Computed values

tetragonal Sn$_2$ZnLu (space group P4/nmm) was studied in DFT-PBEsol, where its volume equals 22 Å³/atom. A (110) slab of tetragonal AlZnY$_2$ (space group P4/mmm) (7.5 Å film) was studied in DFT-HSE06, where its theoretical band gap equals 0.0 eV. tetragonal NiCo$_2$Mo (space group I4/mmm) was studied in DFT-r2SCAN, where its lattice constant a equals 3.608 Å and its lattice constant c equals 6.982 Å. Al at the Si position (AlSi) (next to 2 Hf, 2 Mo and 2 Pt) in monoclinic Pt$_4$MoHfSi$_6$ (space group Pm) (1 in 12) was studied in DFT-r2SCAN, where its lattice constant a equals 5.534 Å, its lattice constant b equals 3.564 Å, its lattice constant c equals 9.408 Å, its mean distance from the doped site to its 6 nearest neighbours equals 2.615 Å and its change in volume per atom equals 0.730 %. Within DFT-r2SCAN, tetragonal PtCo$_2$Nb (space group P4/mmm) is found to have a lattice constant a of 3.809 Å and a lattice constant c of 3.631 Å. Ge at the Ga position (GeGa) in monoclinic Ga$_2$TiF$_8$ (space group C2/m) (1 in 6) was studied in DFT-r2SCAN, where its lattice constant a equals 8.348 Å, its lattice constant b equals 6.807 Å, its lattice constant c equals 5.104 Å, its mean distance from the doped site to its 5 nearest neighbours equals 1.941 Å and its change in volume per atom equals -0.741 %. A (11$\bar{2}$0) slab of rhombohedral HgCaBr$_2$ (space group R$\bar{3}$m) (18.7 Å film) was studied in DFT-HSE06 (remark: doubtful: the result may owe much to the strain of another method's geometry), where its theoretical band gap equals 2.0 eV. Within vdW-DF-C09, ZnVO3 (space group P-1) is found to have a largest spin moment on one atom of 0.947 μB. Mg at the Ti position (Mg$_{Ti}$) (site 2 of 2) in rhombohedral V$_3$TaTi$_4$C$_4$ (space group R3m) (1 in 8) was studied in DFT-r2SCAN, where its lattice constant a equals 5.995 Å, its lattice constant c equals 14.49 Å, its mean distance from the doped site to its 3 nearest neighbours equals 2.208 Å and its change in volume per atom equals 1.140 %. A neutral N vacancy defect (VN) (next to 2 Al, 1 Ga and 3 Sc) in monoclinic AlGaSc$_2$N$_4$ (space group C2/m) (32-atom cell) was studied in DFT-r2SCAN, where its mean outward shift of the defect site's first shell of neighbours equals 0.061 Å and its largest shift of a host atom equals 0.131 Å. Within rMS-RPBEl, a neutral Ca vacancy defect (VCa) in antiperovskite TlCa$_3$N (40-atom cell) is found to have a density of states within about 0.4 eV of the Fermi level of 0.649 states/eV per atom. Within r2SCAN+rVV10, tetragonal Ni$_2$HfB$_2$ (space group I4/mmm) is found to have a density of states within about 0.4 eV of the Fermi level of 0.507 states/eV per atom. A (101) slab of tetragonal VTiAs (space group P4/nmm) (9.5 Å film) was studied in DFT-r2SCAN, where its density of states within about 0.2 eV of the Fermi level equals 0.846 states/eV per atom. As at the Te position (AsTe) (3-fold site) in triclinic ZrInAgTe$_3$ (space group P$\bar{1}$) (1 in 18) was studied in DFT-HSE06, where its theoretical gap between filled and empty levels equals 0.000 eV. tetragonal Al$_3$ZnCo$_2$ (space group P4/mmm) was studied in SevenNet-0 (machine-learned potential) (remark: doubtful: it relaxed to a cell whose proportions differ from the given one's by over 8%; without LO-TO splitting), where its top optical phonon equals 344 cm-1. Cd at the Li position (CdLi) (site 3 of 3) in monoclinic NbLi$_2$O$_3$ (space group C2/m) (1 in 12) was studied in DFT (LDA) (remark: doubtful: it includes the strain energy of another functional's geometry), where its substitution energy equals 4.1 eV.